Within r²SCAN, a (311)-oriented α-Po surface (6.0 Å thick film) is found to have a density of states within about 0.2 eV of the Fermi energy of 0.305 states/eV per atom.
Pd substituting for Bi (site 2 of 2) in SrBi2O4 in C2/m (25% Pd) was studied in HSE, where its calculated HOMO-LUMO energy gap ΔEHL equals 0.781 eV, its net spin magnetic moment per cell equals 1 Bohr magnetons and its maximum local spin moment equals 0.406 Bohr magnetons.
Within r²SCAN, a (10-10)-oriented trigonal intermetallic Ag5Cu4 surface in P31m, #157 (4.1 Å thick film) is found to have an E_surf of 1.21 J/m².
Within GGA-PBEsol, a neutral P vacancy in CaMnNiP2 in I-4m2 (25-atom cell) is found to have an average outward displacement of the defect's nearest neighbors of -0.032 Å and a largest displacement magnitude among host-lattice atoms of 0.154 Å.